DFT results

DFT-r2SCAN run on KBr2 (space group C2/m), (010) surface, 9.8 Å film finished: surface energy = 0.14 J/m²